Simulation summary

unsupported 3-cation-layer (111) slab cleaved from ferroelectric o-Hf0.5Zr0.5O2 (Pca21), polar axis c, Hf and Zr in alternate planes, with 4 H2O taken up on each face per 45 Å² cell; HSE06 on r2SCAN+rVV10 geometries (remark: the same calculation in r2SCAN+rVV10 missed its lab check; includes the effect of the field from its faces' net charge); adsorption energy per H2O relative to the bare film (negative if favorable) -0.988 eV
unsupported 6-cation-layer (001) slab cleaved from ferroelectric o-ZrO2 (Pca21), polar axis c, with 2 HCl taken up on each face per 27 Å² cell, faces named by its polarization as cut; r2SCAN+rVV10 (remark: not checked against measurements; the film left that phase as it relaxed, and what it became depends on the search; rough, as the bare film leaves this phase); adsorption energy per HCl relative to the bare film (negative if favorable) -1.763 eV
free-standing (101)-oriented film of polar orthorhombic HfO2 (Pmn21, 6 cation layers thick), indexed on a 3.4 × 5.1 × 3.8 Å cell, with 1 × (OH⁻ added on the positive face and H⁺ added on the negative face) per 26 Å² cell, faces named by its polarization as cut; one-shot HSE06 on r2SCAN+rVV10 orbitals and geometries (remark: not checked against measurements; the film left that phase as it relaxed, and what it became depends on the search; rough, as the bare film leaves this phase); energy of reaction of the pristine film with H2O, per charge pair formed on its faces (negative if exothermic) 0.510 eV